Calculations on YNi5Al2 (I4/mmm) with SG4 yield a volume of 12.8 Å³/atom.

With SevenNet-l3i5 (machine-learned potential), we obtain for TiMo7 (Cmmm, orthorhombic) a volume of 16.0 Å³/atom.